Calculated properties

Task: estimate the PBEsol result for AgGa2PTe2 [#119] (remark: without LO-TO splitting).
Answer: ω_max(Γ) 323 cm-1

Q: What does r²SCAN give for Sc3ZnN (scandium zinc nitride) [#176]?
A: The ρ is 4.098 g/cm^3, the mean nearest-neighbour (NN) spacing is 2.312 Å, the unit-cell edge length a is 6.158 Å, the lattice parameter c is 5.287 Å and the avg. NN distance at the N site (6 neighbors) is 2.179 Å.

Q: What does HSE06 give for intermetallic PdNi2Al [#123] (under an applied pressure of 5 GPa) (remark: without LO-TO splitting)?
A: The ω_max(Γ) is 310 cm-1.

Q: What does HSE06 give for intermetallic Mo3Mn [#65]?
A: The density of states within about 0.2 eV of the Fermi energy is 0.491 states/eV per atom, the spin polarization near the Fermi level is 13.70 % and the maximum local spin moment is 4.109 μ_B.